1. otherwise bare Ge(001)-(2×1) strained −3.0% in plane, reaction SiH2* → SiH* + H* (decomposition of an adsorbed fragment; the group's H moves to a surface Ge atom that is two bonds from its site) bridging the two atoms of one dimer (Ge and Ge), A = 2.41 nm² per surface cell: r2SCAN+rVV10 (remark: the surface rearranged as it relaxed) length of the newly formed H-Ge bond in the product 1.54 Å